Calculated properties

When trigonal BaInGeH [No. 156] is calculated with r²SCAN, the average volume per atom is 24 A^3/atom. When cubic NiAlGe [No. 216] (at 12 GPa) is calculated with PET-OMAD-S (machine-learned potential), the wavenumber of the lowest-lying optical phonon at the Brillouin zone centre (negative if imaginary) is 251.4 cm-1. We ran PBEsol on TaTiHf2Nb2Si4 [P2/m] and found that its average volume per atom is 16 A^3/atom. When orthorhombic MnFePt [No. 44] is calculated with PBEsol (remark: not the ground state), the VRH Poisson's ratio is 0.268, the isotropic aggregate V_P is 4.004 km s⁻¹, the shear sound speed (polycrystalline) is 2.253 km s⁻¹ and the elastic Debye temperature θ_D is 317.2 K.